Simulation summary

gas-phase reaction GaH2(SiMe3) → GaH + SiHMe3 | CCSD(T)//PBE0-D3(BJ) (remark: not checked against measurements) | ΔrH(298 K) 54.9 kJ mol⁻¹
the gas-phase reaction cyclo[CH(SiH3)CHCHCHCH] → CpH + SiH2 | CCSD(T)//PBE0-D3(BJ) (remark: not checked against measurements) | heat of reaction, ΔH, at 298 K 239.7 kJ mol⁻¹
gas-phase reaction RuCp(allyl)(CO) + H2 → Ru(allyl)H(CO) + CpH | PBE0-D3(BJ) (remark: not checked against measurements) | ΔrH(298 K) 230.5 kJ mol⁻¹ | reaction entropy at a temperature of 298 K and a pressure of 1 bar 81 J/(mol K)
gas-phase reaction PH2(NEt2) → PH2(NHEt) + C2H4 | ωB97M-V//PBE0-D3(BJ) (remark: not checked against measurements) | ΔrH(298 K) 72.6 kJ mol⁻¹ | Gibbs free energy of reaction at 298 K and 1 bar 24 kJ mol⁻¹ | Gibbs free energy of reaction at 500 K and 1 bar -11 kJ mol⁻¹ | Gibbs free energy of reaction at 700 K and 1 bar -44 kJ mol⁻¹
gas-phase reaction Ti(OEt)4 + SiH4 → TiH(OEt)3 + SiH3(OEt) | ωB97M-V//PBE0-D3(BJ) (remark: not checked against measurements) | ΔrH(298 K) 56.7 kJ mol⁻¹ | Gibbs free energy of reaction at 298 K and 1 bar 48 kJ mol⁻¹ | Gibbs free energy of reaction at 500 K and 1 bar 39 kJ mol⁻¹ | Gibbs free energy of reaction at 700 K and 1 bar 31 kJ mol⁻¹
gas-phase reaction AlH3 → AlH2 + H | CCSD(T)//PBE0-D3(BJ) (remark: not checked against measurements) | heat of reaction, ΔH, at 298 K 354.6 kJ mol⁻¹
the gas-phase insertion Si(CH3)3(N(CH3)2) + SiCl2 → CH3N(CH3)Si(CH3)2SiCl2CH3 | r²SCAN-D4//ωB97X-D3(BJ) | reaction enthalpy ΔH_r (298 K) -169.6 kJ mol⁻¹
protolytic elimination of HI from TaI5 + CH3OH to form Ta(CH3O)I4 in the gas phase | CCSD(T)//ωB97X-D3(BJ) (remark: the same calculation in ωB97M-V missed its lab check on transition metals' reaction enthalpies) | reaction enthalpy ΔH_r (298 K) -55.2 kJ mol⁻¹
gas-phase reaction Hf(CH3O)(MeCp)2(CH3) + cyclo[OSiH2OSiH2] → Hf(OSiH2OSiH2OCH3)(MeCp)2(CH3), second reactant: a molecular model of a siloxane ring of two Si; surface modeled: silica | r²SCAN-D4//ωB97X-D3(BJ) (remark: not checked against measurements) | reaction enthalpy ΔH_r (298 K) -162.4 kJ mol⁻¹
gas-phase reaction NCCHO → HCN + CO | PBE0-D3(BJ) (remark: not checked against measurements) | heat of reaction, ΔH, at 298 K 6.9 kJ mol⁻¹ | entropy change on reaction at a temperature of 298 K and a pressure of 1 bar 128 J/(mol K)
the gas-phase reaction WCl5 + Si(NH2)4 → W(NH2)Cl4 + SiCl(NH2)3, second reactant: a molecular model of an amino group; surface modeled: silicon nitride | r²SCAN-D4//ωB97X-D3(BJ) (remark: not checked against measurements; strong spin-orbit coupling is left out) | reaction enthalpy ΔH_r (298 K) -63.8 kJ mol⁻¹
gas-phase reaction Bi(OiPr)3 → BiH(OiPr)2 + Me2CO | ωB97M-V//PBE0-D3(BJ) (remark: not checked against measurements) | ΔrH(298 K) 95.4 kJ mol⁻¹ | Gibbs free energy of reaction at 298 K and 1 bar 35 kJ mol⁻¹ | Gibbs free energy of reaction at 500 K and 1 bar -8 kJ mol⁻¹ | Gibbs free energy of reaction at 700 K and 1 bar -50 kJ mol⁻¹
gas-phase reaction cyclo[C(CH2CH3)(SiI3)CHCHCHCH] → cyclo[C(CH2CH3)(SiI2)CHCHCHCH] + I | PBE0-D3(BJ) (remark: not checked against measurements) | heat of reaction, ΔH, at 298 K 282.0 kJ mol⁻¹ | entropy change on reaction at a temperature of 298 K and a pressure of 1 bar 147 J/(mol K)
formation of IrH2Cl(CO)2 from IrCl(CO)2 and H2 by gas-phase oxidative addition | PW6B95-D3(BJ)//ωB97X-D3(BJ) (remark: the same calculation in ωB97M-V missed its lab check on transition metals' reaction enthalpies) | reaction enthalpy ΔH_r (298 K) -59.4 kJ mol⁻¹
gas-phase reaction P(OiPr)3 + H2O → P(OH)(OiPr)2 + iPrOH | CCSD(T)//PBE0-D3(BJ) (remark: not checked against measurements) | ΔrH(298 K) 15.0 kJ mol⁻¹
the gas-phase reaction HfCpCl3 + HOSiH2OSiH2OH → Hf(OSiH2OSiH2OH)Cl3 + CpH, second reactant: a molecular model of a pair of neighbouring silanols; surface modeled: silica | PBE0-D3(BJ)//ωB97X-D3(BJ) (remark: not checked against measurements; the new group bends back onto the metal, which a surface may not allow) | reaction enthalpy ΔH_r (298 K) -28.2 kJ mol⁻¹
addition reaction MoO2I2 + HCl → MoO(OH)ClI2 in the gas phase | PBE0-D3(BJ)//ωB97X-D3(BJ) (remark: not checked against measurements) | reaction enthalpy ΔH_r (298 K) -3.8 kJ mol⁻¹
the gas-phase reaction Y(iPr)3 → YH(iPr)2 + propene | ωB97M-V//PBE0-D3(BJ) (remark: not checked against measurements) | ΔrH(298 K) 93.5 kJ mol⁻¹ | Gibbs free energy of reaction at 298 K and 1 bar 42 kJ mol⁻¹ | Gibbs free energy of reaction at 500 K and 1 bar 5 kJ mol⁻¹ | Gibbs free energy of reaction at 700 K and 1 bar -32 kJ mol⁻¹
gas-phase silylation Ir(C2H4)2Cp + SiH4 → Ir(C2H4)2(SiH3) + CpH | r²SCAN-D4//ωB97X-D3(BJ) (remark: not checked against measurements) | reaction enthalpy ΔH_r (298 K) 104.4 kJ mol⁻¹
gas-phase reaction Mo(NtBu)2(StBu)2 + H2 → Mo(NtBu)2H(StBu) + tBuSH | ωB97M-V//PBE0-D3(BJ) (remark: not checked against measurements) | ΔrH(298 K) 89.9 kJ mol⁻¹ | Gibbs free energy of reaction at 298 K and 1 bar 65 kJ mol⁻¹ | Gibbs free energy of reaction at 500 K and 1 bar 46 kJ mol⁻¹ | Gibbs free energy of reaction at 700 K and 1 bar 27 kJ mol⁻¹
the gas-phase reaction Zn(C2H5)F → ZnF + C2H5 | ωB97M(2)//PBE0-D3(BJ) (remark: not checked against measurements) | heat of reaction, ΔH, at 298 K 298.7 kJ mol⁻¹
gas-phase reaction PH2(NEt2) → PH3 + EtN=CHMe | CCSD(T)//PBE0-D3(BJ) (remark: not checked against measurements) | ΔrH(298 K) 52.5 kJ mol⁻¹
the gas-phase ligand exchange ScBr3 + AlH(CH3)2 → ScHBr2 + Al(CH3)2Br | r²SCAN-D4//ωB97X-D3(BJ) (remark: not checked against measurements) | reaction enthalpy ΔH_r (298 K) 55.8 kJ mol⁻¹
the gas-phase reaction BH3 → BH + H2 | ωB97M-V//PBE0-D3(BJ) (remark: not checked against measurements) | heat of reaction, ΔH, at 298 K 353.9 kJ mol⁻¹